We ran PBEsol on HSE06 geometries on the hafnium interstitial in silicon (Si) (charge 0, spin 1, about C3v symmetry, nucleus: Si with 4 Si at 2.33 to 2.35 Å, 4.54 Å from the atom with the most spin, mean of 6 alike) (remark: the ground state is unsure; sensitive to the k-mesh) and found that its net spin on the atom (in its Voronoi cell) is 0.011 electrons.